Computed values

PBEsol gives rock-salt MgSe (Fm-3m, cubic) an average lattice thermal conductivity at 300 K of 12.53 W/(m·K) and an isotropic average of the lattice thermal conductivity tensor at 300 K in the absence of isotopic disorder of 12.90 W/(m·K).